Calculated properties

1. Zn₂Ni₃As (space group R3̄m, #166): DFT-PBEsol elastic modulus C44 63.26 GPa, direction-averaged Drude plasma frequency 4.696 eV, free-carrier plasma energy in the ab plane 3.450 eV, unscreened plasma frequency along c 6.508 eV, direction-averaged resistivity scaling figure of merit (ρ0λ) 10.22 10⁻¹⁶ Ω m², bulk resistivity × MFP, basal plane 15.63 10⁻¹⁶ Ω m²
2. Ba2AgP (space group R-3m): PET-OMat-S+D3(BJ) (machine-learned potential) elastic modulus C44 15.94 GPa, Poisson's ratio νH in the Hill approximation 0.279, isotropic aggregate VP 2.937 km/s, S-wave velocity of the polycrystalline material 1.626 km/s, elastic Debye temperature θD 160.8 K
3. Ba₂CaSe₃ (space group P3̄m1, #164): SevenNet-l3i5 (machine-learned potential) elastic modulus C44 22.68 GPa, Poisson's ratio νH in the Hill approximation 0.284, isotropic aggregate VP 3.687 km/s, S-wave velocity of the polycrystalline material 2.023 km/s, elastic Debye temperature θD 208.2 K
4. Ti₂NP (space group R3m, #160): MACE-MPA-0 (machine-learned potential) elastic modulus C44 151.2 GPa, Poisson's ratio νH in the Hill approximation 0.276, isotropic aggregate VP 8.678 km/s, S-wave velocity of the polycrystalline material 4.826 km/s, elastic Debye temperature θD 696.7 K